Task: estimate the r2SCAN result for Tb2TiO5 in Pnma.
Answer: mean phonon frequency (Tb) 138 cm-1, mean phonon frequency (Ti) 371 cm-1 and mean phonon frequency (O) 429 cm-1

Task: estimate the HSE06+SOC result for hole carriers in In2P2O7 in P2_1/c, no. 14 (remark: The holes are so heavy that they may hop rather than move in bands, which the calculation assumes).
Answer: highest power factor over relaxation time (300 K) 6.5 ×10¹⁰ W/(m K² s), highest power factor over relaxation time (600 K) 10 ×10¹⁰ W/(m K² s) and highest power factor over relaxation time (900 K) 12 ×10¹⁰ W/(m K² s)

Task: estimate the HSE06+SOC result for conduction electrons in Ag2MgSnTe4 in I-42m, no. 121.
Answer: highest power factor over relaxation time (300 K) 4.3 ×10¹⁰ W/(m K² s), highest power factor over relaxation time (600 K) 13 ×10¹⁰ W/(m K² s) and highest power factor over relaxation time (900 K) 23 ×10¹⁰ W/(m K² s)

Q: What does r2SCAN+SOC give for conduction electrons in Bi(BF4)3 in P6_3/m, no. 176 (remark: The electrons are so heavy that they may hop rather than move in bands, which the calculation assumes)?
A: The Seebeck coefficient at 600 K (doping 1e+18 per cm³) is -785 μV/K, the Seebeck coefficient at 600 K (doping 1e+19 per cm³) is -587 μV/K, the Seebeck coefficient at 600 K (doping 1e+20 per cm³) is -388 μV/K and the Seebeck coefficient at 600 K (doping 1e+21 per cm³) is -181 μV/K.

Task: estimate the r2SCAN result for KNdW2O8 in C2/m, no. 12 (at T = 600 K).
Answer: frequency below which heat is carried (50%) 49 cm-1 and frequency below which heat is carried (90%) 322 cm-1

Q: What does r2SCAN+SOC give for CdGa4Sb4Se in R3m, no. 160 (remark: The undoped crystal's own electrons and holes change the coefficient by 10 μV/K or more up to 10¹⁸ per cm³ at 600 K and up to 10¹⁹ at 900 K, and the second set's often at heavier doping and lower temperature too. Those values, of which some even have their sign reversed, hang on the gap, and on giving electrons and holes the same relaxation time. r2SCAN usually makes a gap too narrow. HSE06 gives these bands a gap of 0.60 eV)?
A: The undoped conductivity over relaxation time (a, 300 K) is 0.0040 ×10¹⁸ per Ω m s, the undoped conductivity over relaxation time (a, 600 K) is 0.13 ×10¹⁸ per Ω m s, the undoped conductivity over relaxation time (a, 900 K) is 0.58 ×10¹⁸ per Ω m s, the undoped conductivity over relaxation time (c, 300 K) is 0.0025 ×10¹⁸ per Ω m s, the undoped conductivity over relaxation time (c, 600 K) is 0.074 ×10¹⁸ per Ω m s and the undoped conductivity over relaxation time (c, 900 K) is 0.26 ×10¹⁸ per Ω m s.

Task: estimate the HSE06+SOC result for Ba2ZrTaS6 in P2_1/c, no. 14.
Answer: undoped Seebeck coefficient (best conducting, 300 K) -9 μV/K, undoped Seebeck coefficient (best conducting, 600 K) -17 μV/K, undoped Seebeck coefficient (best conducting, 900 K) -25 μV/K, undoped Seebeck coefficient (second, 300 K) -10 μV/K, undoped Seebeck coefficient (second, 600 K) -19 μV/K and undoped Seebeck coefficient (second, 900 K) -28 μV/K

Q: What does r2SCAN+U give for Zn2VO4 in P4_122, no. 91?
A: The net magnetic moment is 0.00 μB/atom.

Task: estimate the HSE06+SOC result for conduction electrons in Ba2Hf3O8 in C2/m, no. 12.
Answer: highest power factor over relaxation time (with a coefficient of at least 100 microvolt per K, 300 K) 7.3 ×10¹⁰ W/(m K² s)

Task: estimate the HSE06+SOC result for Sc2Te3 in R-3.
Answer: undoped carriers of each sign (300 K) 5.6e+14 per cm³, undoped carriers of each sign (600 K) 3.7e+17 per cm³ and undoped carriers of each sign (900 K) 4.1e+18 per cm³

Task: estimate the r2SCAN result for Se in C222_1, no. 20 (remark: signs depend on the cell's orientation).
Answer: second-harmonic coefficient (d14) 39.9 pm/V

Task: estimate the r2SCAN+SOC result for Ag2HgGeTe2S2 in Fmm2 (remark: The undoped crystal's own electrons and holes change the coefficient by 10 μV/K or more up to 10¹⁹ per cm³ at 300 K, up to 10²⁰ at 600 K and up to 10²⁰ at 900 K, and the second set's often at heavier doping and lower temperature too. Those values, of which some even have their sign reversed, hang on the overlap, and on giving electrons and holes the same relaxation time. r2SCAN can close a real gap. HSE06 gives these bands a gap of 0.43 eV).
Answer: undoped conductivity over relaxation time (300 K) 0.75 ×10¹⁸ per Ω m s, undoped conductivity over relaxation time (600 K) 2.2 ×10¹⁸ per Ω m s and undoped conductivity over relaxation time (900 K) 4.8 ×10¹⁸ per Ω m s